DFT results

PtAg3Cu4 in Cm, No. 8 by PW91 -> density of states within about 0.4 eV of the Fermi level 0.306 states/eV per atom
PtNi3Al4 in R3, No. 146, point defect Ga_Al (next to 6 Al, 6 Ni and 1 Pt), dopant: Ga, 6.25% by PBE (remark: doubtful) -> density of states within about 0.4 eV of the Fermi level 0.274 states/eV per atom
PbSiGe2 in P-4m2, No. 115 by r2SCAN -> density of states within about 0.4 eV of the Fermi level 0.076 states/eV per atom
TiMoAl4 in Amm2, No. 38, neutral point defect v_Al (site 2 of 4), -1% biaxial strain in the (010) plane of the ordered structure, 36-atom supercell by LDA -> density of states within about 0.4 eV of the Fermi level 0.606 states/eV per atom
Pb3Si2C in I-4m2, No. 119, neutral point defect Pb_Si, 30-site supercell by LDA -> density of states within about 0.4 eV of the Fermi level 0.247 states/eV per atom
In2Al2As3N in P3m1, No. 156 by PBEsol -> density of states within about 0.4 eV of the Fermi level 0.080 states/eV per atom
Ti4NbAl2C3 in R3m, No. 160, point defect B_C (site 1 of 3), 1/12 substitution by PBEsol -> density of states within about 0.4 eV of the Fermi level 0.347 states/eV per atom
C15 YRh2, neutral point defect Y_Rh, 24-site supercell by PBEsol -> density of states within about 0.4 eV of the Fermi level 0.755 states/eV per atom
Nb4NiSi in P4/mcc, No. 124, point defect Pt_Ni, 1/4 substitution by PBEsol -> density of states within about 0.4 eV of the Fermi level 0.860 states/eV per atom
Mn in Fm-3m, No. 225, neutral point defect C_i, 27-site supercell by LDA (remark: doubtful) -> density of states within about 0.4 eV of the Fermi level 1.396 states/eV per atom
LaNbInC in P63mc, Al substituting for In, 12.5% Al by r2SCAN -> density of states within about 0.4 eV of the Fermi level 0.577 states/eV per atom
orthorhombic PdS2 by PBE -> density of states within about 0.4 eV of the Fermi level 0.114 states/eV per atom
ZrN in P63/mmc by r2SCAN -> density of states within about 0.4 eV of the Fermi level 0.259 states/eV per atom
Hf5C2N3 in C2/m, No. 12, point defect B_N (site 2 of 2), 1/9 substitution by PBE -> density of states within about 0.4 eV of the Fermi level 0.242 states/eV per atom
NbWS2Se2 in Pmm2, No. 25, point defect Cl_Se (next to 1 Nb and 2 W), dopant: Cl, 25% by AM05 (remark: doubtful) -> density of states within about 0.4 eV of the Fermi level 0.258 states/eV per atom
rutile VO2 in P42/mnm, No. 136, point defect Ta_V, +1.6% biaxial strain in the (001) plane, 1/8 doping by PBEsol -> density of states within about 0.4 eV of the Fermi level 0.470 states/eV per atom, spin polarisation near the Fermi level 73.99 %, net spin moment of the cell 7.958 μB, largest spin moment on one atom 1.207 μB